Simulation summary

According to r2SCAN+rVV10, WTlOBr4 (C2/m) (+1.6% biaxial strain in the (100) plane) has a lattice constant a of 12.87 angstrom, a unit-cell parameter b of 3.842 angstrom, a unit cell dimension c of 7.899 angstrom, a ρ_calc of 6.510 g/cc, a nearest-neighbor distance averaged over all atoms of 2.462 angstrom and a shortest Tl–X distance (X in the first shell) of 3.327 angstrom.